At the r2SCAN+rVV10 level, KPd2AlBi [I4/mmm] shows an energy of formation of -0.59 eV per atom. At the DFT-r2SCAN level, Ta2CTe2 [P-3m1, no. 164] shows a net moment of 0.00 μB per atom. According to DFT-r2SCAN, SrGeSi3O9 [P-6c2, no. 188] has an energy of formation of -2.85 eV per atom. According to DFT-r2SCAN, Zn2Ni4Y [P42/mnm, no. 136] has a density of 7.84 g/cm³, an energy above competing phases of 99 meV/atom, a cohesive energy of 3.93 eV/atom and a states at Fermi level of 0.65 per eV per atom. According to DFT-PBE, the H3CO–Si–O–Si(O)–Br dimer under +1% strain has a strain and crowding energy of 0.56 eV per dimer and an ionisation energy of 4.68 eV. According to DFT-r2SCAN, MnP-type nickel monosilicide has a net moment of 0.00 μB per atom. According to VASP (PBE+U), the Li–O pair defect (host: Ga21In15N36, thickness: 10 nm) has a log10 of the SRH lifetime of -7.20 s. According to a learned potential, which relaxed it where DFT didn't, TaNiS4 [P21/m, no. 11] has a volume, as a learned potential alone relaxes it of 18.45 Å³ per atom, a formation energy, as a learned potential alone relaxes it of -0.716 eV per atom and an energy above rivals, as a learned potential alone relaxes it of 118 meV per atom.